Computed values

compound  theory  result
Σ = 3 (112) boundary in molybdenum with carbon occupying interstice 1 (2-fold cell)  r²SCAN  E_seg per defect -1.56 eV; EGB -0.346 J m⁻²; GB excess volume 0.327 Å; specific resistance γR 0.7852 fΩ m²
a (10-11) grain boundary in Ru with F in hole 1 and Si for its tight atom  r²SCAN  E_seg per defect -1.13 eV; EGB -2.18 J m⁻²; GB excess volume 2.15 Å; specific resistance γR 1.053 fΩ m²
Ru (11-22) GB with interstitial S (site 1) and a host vacancy (loose site)  PET-MAD (a learned potential)  E_seg per defect -1.34 eV; EGB 0.252 J m⁻²; GB excess volume 0.740 Å
Ru (10-11) GB with interstitial C (site 1, 3× supercell)  r²SCAN  E_seg per defect -0.51 eV; EGB 0.363 J m⁻²; GB excess volume 0.183 Å; specific resistance γR 0.4658 fΩ m²